First-principles data

When Nb_W with an adjacent S vacancy in freestanding single-layer 2H-WS$_{2}$ is calculated with DFT-HSE06 (remark: such values missed their lab check), the (+1/0) CTL above the VBM is -0.26 eV, the donor ionization energy (+1/0) is 2.62 eV, the ε(+1/0) − E$_{vac}$ is -6.37 eV, the acceptor ionization energy (0/−1) is 0.65 eV, the (0/−1) CTL below the CBM is 1.71 eV and the ε(0/-1) − E$_{vac}$ is -5.46 eV. When NH$_{2}$O⁻ in water (singlet; ligand, in any protonation state: hydroxylamine) is calculated with B3LYP-D4/C-PCM with no outer waters, the r(N–H) for the most positive H is 1.028 Å and the zero-point energy (ZPE) is 69.8 kJ mol⁻¹. When P at a vacancy trap on the Ti sublattice of orthorhombic titanium disilicide (#70) (P next to 7 Si and 4 Ti, one Si atom moved from its own site to a site of Ti) is calculated with PBEsol on rescaled r2SCAN geometries (remark: not checked against measurements; a lower, broken-up form of the interstitial isn't counted), the ZPE-uncorrected E$_{bind}$(P_i–vacancy) with attraction taken as positive is 2.58 eV and the vacancy trap binding energy for the phosphorus interstitial (attraction positive, r2SCAN ZPVE included) is 2.59 eV. We ran r2SCAN+rVV10 on the reaction Hf(NMe2)4 → Hf(NMe2)3* + NMe2* (Hf(NMe2)4 = tetrakis(dimethylamido)hafnium) at a full inhibitor layer of (diethylamino)trimethylsilane (bound by SiMe3(NEt2) → SiC7H18N* + ½ H2; 2.0 per nm²) on bare W(110) (1.48 nm² cell) (remark: not checked against measurements; other bonds change too; the inhibitors move aside, over an unknown barrier) and found that its energy change of reaction from isolated reactants to adsorbed products is 0.85 eV. We ran r2SCAN+rVV10 on a surface Al atom (bonded to 3 N, and to Cl of the adsorbate; 0.1 Å above the adsorbate-free surface's top heavy atom) beside reacted BCl3 (split into BCl2 (on Al and N) and Cl (on Al)) on pristine AlN (10-10) facet (coverage 1.08 per nm²) (remark: other products may be lower) and found that its smallest bonded Al–N distance is 1.82 Å, its maximum Al–N bond length is 1.93 Å and its surface–adsorbate Al–Cl bond length is 2.16 Å. When a Pca2_1 HfO$_{2}$(111) ferroelectric capacitor with Si-terminated CoSi$_{2}$(111) electrodes under short-circuit boundary conditions (6 cation planes thick, fluorite-type CoSi2 strained to fit the film, abrupt single-domain model, polarization counted from cubic fluorite) is calculated with HSE06 band edges on the r2SCAN+rVV10 line-up (remark: this method missed its lab check; the electrode is strained by up to 5.3%), the electron barrier Φ$_{e}$ at the interface with negative bound polarization charge is 2.20 eV, the electron barrier height for polarization directed toward the interface is 2.49 eV, the Φ$_{p}$ (P pointing away from the interface) is 3.93 eV and the Schottky barrier for holes Φ$_{Bp}$ (P toward the contact) is 3.64 eV. We ran harmonic transition-state theory on r2SCAN+rVV10//rev-vdW-DF2 on the elementary step SiN(CH$_{3}$)$_{2}$* → N(CH$_{3}$)$_{2}$* + Si* on the Si-terminated (10-12) surface of NbSi$_{2}$ (remark: the same calculation in rev-vdW-DF2 missed its lab check on barriers; a lower path, on which other bonds change too, may exist) and found that its log10(k$_{f}$/s⁻¹) at 200 °C is 2.1, its log10(k$_{f}$/s⁻¹) at 300 °C is 3.8, its log10(k$_{f}$/s⁻¹) at 400 °C is 5.0 and its log10 of the reverse rate constant in s⁻¹ at 300 °C, per site at unit coverages is 4.2. When silver incorporated on the gallium sublattice in monoclinic gallia (on the Ga site with 6 O neighbours at a mean 2.00 Å, net spin 2 μB at charge 0 and 1 μB at charge -1) is calculated with DFT-HSE06 (remark: the host also self-traps holes; such values missed their lab check), the emission linewidth at 0 K for hole capture by the -1 charge state is 0.50 eV.